Computed values

According to r2SCAN, N on C's site with added H near the interface of nitrided SiO2 on the polar faces of 4H-SiC (d = 1.4 Å into 4H-SiC, interface 1, 4H-SiC (0001) (Si face)/nitrided SiO₂) (remark: one site in one model; one charge is only metastable; the same calculation in HSE06 missed its lab check) has a thermodynamic transition level ε(0/-1) relative to the 4H-SiC valence band maximum of 2.66 eV and a thermodynamic transition level ε(-1/-2) relative to the 4H-SiC valence band maximum of 3.10 eV.
At the PBEsol level, the band of the torsion of NH2 bonded to Hf (mixed with the bend of OH bonded to Hf and Si; one mode per cell) at the reacting site after the step O-HfBr3* + NH3 → O-HfBr2(NH2)* + HBr (earlier: HfBr4 binds at O-H and loses Br as HBr) on SiO₂(101) (α-cristobalite, 4.9 single silanols/nm²) (1.6 nm² supercell) (remark: such values missed their lab check in r2SCAN+rVV10; another conformer than in r2SCAN+rVV10; the product may have lower forms; less sure, as it couples to atoms that were held) shows a harm. freq. of 414 1/cm.
At the rev-vdW-DF2 level, the reaction Rh(CH2CHCHCH2)(Cp)* → Rh(Cp)* + CH2CHCHCH2* on Rh(111) precovered with 12.7 H per nm² (1.57 nm² surface supercell) (remark: this method missed its lab check on clean surfaces' barriers; no saddle was found on the path; the clean surface's value is doubtful) shows a highest energy along the proposed pathway minus the clean-surface value, both relative to the gas phase of 1.89 eV.
At the r2SCAN level, one impact of a neutral 4 eV Xe atom on clean (111)-oriented platinum surface (target at 0 K, bombarded at 45° to the normal, line of incidence 1.61 and 0.84 Å from two Pt atoms in the top surface plane, when the incident particle experiences the largest force) (remark: not checked against measurements; one trajectory, not a mean) shows a potential energy relative to the slab at rest and the projectile at infinity of 1.36 eV.
At the binary-encounter-Bethe (BEB) theory on G0W0 levels//ωB97X-D3(BJ) level, gaseous SiH2(NMe2)2 (name: bis(dimethylamino)silane) (remark: this method missed its lab check) shows a maximum total ionisation cross section by electron impact of 21.2 Å².
At the PBE0-D3(BJ)/SMD//B3LYP-D4 level, In(OH)₂(H₂O)–PH₂ + H₃O⁺(aq) (In–P acid hydrolysis, InP cluster model) (no added explicit waters, c(etchant) = 1 mol dm⁻³, via hydrolysis) (remark: this method missed its lab check; the metal has fewer neighbors than in many solids, so may react far more easily than its film; the metal may hold too few waters; with so few waters the barrier may be far off; ωB97M-V's barriers on metals are below measured ones) shows a Δ‡G at 25 °C (greatest increase from the reactants or any preceding local minimum) of 96.9 kJ/mol and a log10 k (Eyring, per bond, k in s⁻¹, 25 °C, 1 M etchant) of -4.2.
At the r2SCAN level, Hf at the Cd position in cubic CdTe (defect charge of +2) shows an average Bader charge of 4 Te atoms 2.8 Å from the defect center of -0.78 e and an average Bader charge of 11 Cd atoms 4.7 Å from the defect center of 0.60 e.
According to HISS, H-decorated Au_Si near the (001) Si–Si₄O₅N₂ interface (located in Si, interface 1 at a distance of 3.4 Å) (remark: one site in one model; shallow levels aren't counted) has a thermodynamically stable charge state with the Fermi level at the Si valence band maximum of 1 e and a stable charge state with the Fermi level at the conduction band minimum of Si of -1 e.
At the r²SCAN on r²SCAN+rVV10 geometries level, a slab model of the tetragonal ZrO₂ (110) surface (P42/nmc, free-standing, 8 cation layers) (indexed with a = 3.6 Å, b = 3.6 Å, c = 5.2 Å, coverage of 2 H₂O per 26 Å² on each surface) (remark: the same calculation in r2SCAN+rVV10 missed its lab check; the bare film is only metastable) shows a reaction energy per H₂O taken up by the bare film (negative if exothermic) of -1.677 eV.
According to PBEsol, interstitial Ni in theta-Al2O3 (space group C2/m) (in the lowest form on its migration path) (remark: not checked against measurements) has a relaxation volume of the defect with charge 0 of 12.0 Å³.
At the PBE0-D3(BJ)/SMD//B3LYP-D4 level, the aqueous cleavage of the Ge-Si bond of Ge(OH)2-Si on an edge of a ten-atom cage cut from silicon and capped with H, as on a (100) face, with Si elsewhere (a cluster model of SiGe) by HF (3 added explicit waters, c(etchant) = 1 mol/L, along the associative path) (remark: this method missed its lab check; ωB97M-V's barriers for Ge and SiGe are far above those from measured etch rates) shows a Δ‡G at 25 °C (greatest increase from the reactants or any preceding local minimum) of 128.7 kJ/mol and a log10 k (Eyring, per bond, k in s⁻¹, 25 °C, 1 M etchant) of -9.7.
According to r²SCAN+rVV10, ferroelectric orthorhombic (Pca2_1) Hf₀.₅Zr₀.₅O₂(001) sandwiched between RuAl(110) electrodes under short-circuit conditions (8 cation planes, ordered alloy, CsCl-type RuAl matched to film, abrupt, single domain, P from cubic fluorite, N added at 1/2 per outermost cation at the top interface, polarized away from the top interface) (remark: not checked against measurements; includes any change in the interface's reconstruction) has an uncorrected E_form relative to the stoichiometric interface, with the nitrogen chemical potential set by N₂ at 0 K of -1.01 eV per N added.